According to PET-OMAD-S+D3(BJ) (machine-learned potential), Cd₃ZnTeSSe₂ (Pm) (1 + 1 superlattice) has a shear modulus (Hill average) of 15.82 GPa, a Young's modulus (Hill average) of 43.46 GPa and a highest zone-centre vibration of the computed cell of 300.1 cm⁻¹.

According to r2SCAN meta-GGA, SrLaGe₄ (P6/mmm) (2 + 2 superlattice) (remark: doubtful: it includes the strain energy of another functional's geometry) has a formation energy of -0.57 eV per atom.

At the rev-vdW-DF2 level, a 2D form of WTe₂ shows a lattice constant a of 3.533 Å, a mean distance to the nearest neighbour of 2.734 Å and a height between the outermost atoms of 3.641 Å.

According to r²SCAN+D3(BJ), a 2D form of InGaS₂ (two layers, parallel, S over Ga) (remark: doubtful) has an ionization energy of 5.92 eV.

At the DFT (PBE) level, PdCoSi₂ (Pmc2₁) shows a volume of 13.3 Å³ per atom.

According to HSE06 hybrid DFT, Ga₃AlP₂As₂ (Cm) has a computed band gap of 1.93 eV.

According to DFT (PBEsol), CuRh (R-3m) (2 + 2 superlattice) has a volume of 12.6 Å³ per atom.

At the r2SCAN meta-GGA level, LaPd₂Sb₂ (P4/nmm) shows a density of states within about 0.4 eV of the Fermi level of 0.387 states/eV per atom.

At the PBE+D3(BJ) level, a 2D form of BiSbSe₃ shows a lattice constant a of 4.059 Å, a mean distance to the nearest neighbour of 2.857 Å and a height between the outermost atoms of 6.972 Å.

At the DFT (PBEsol) level, MnFe₃Pt₂Ni₂ (Amm2) shows a magnetic moment of 1.70 μB per atom.

At the PBE+D3(BJ) level, a 2D form of TlGaSeTe shows a density of states within about 0.2 eV of the Fermi level of 0.083 states/eV per atom.

At the DFT (PBE) level, Al2GaSb3 (I-4m2) shows a volume of 30.2 Å³ per atom.

According to DFT (PBEsol), a 2D form of Bi₂SeTe₂ (two layers, parallel, Te over Te) has a computed band gap of 0.51 eV.

At the DFT-LDA level, a 2D form of Sb₂SeTe₂ (two layers, turned 180°, Se over a deeper Te) (remark: doubtful) shows an electron affinity of 4.08 eV.

At the rev-vdW-DF2 level, a 2D form of MoSeTe (two layers, turned 180°, Te over Mo) (remark: doubtful) shows an ionization energy of 5.79 eV.

At the WC level, AlGaNAs (P3m1) shows a density of states within about 0.4 eV of the Fermi level of 0.110 states/eV per atom.